Calculated properties

[DFT-PBEsol] hexagonal ZnKAs (space group P-6m2, #187), P at the As position (PAs), substitution level 1/12: substitution energy = -0.02 eV
[hybrid DFT (HSE06)] tetragonal Pt2ScSi2 (space group P4/nmm, #129), Ti at the Sc position (TiSc), substitution level 1/8 (remark: doubtful: it includes the strain energy of another functional's geometry): substitution energy = 1.16 eV
[DFT-PBEsol] Yb3Cu4Si4 (space group C2/m), As substituting for Si (6-fold site), 1 in 12 (remark: doubtful: two programs disagree under PBEsol): substitution energy = -0.55 eV
[DFT (r2SCAN)] monoclinic Ni2Pt3Fe7 (space group P2/m, #10), W at the Fe position (WFe) (site 4 of 5), substitution level 1/14 (remark: doubtful: it includes the strain energy of another functional's geometry): substitution energy = 0.63 eV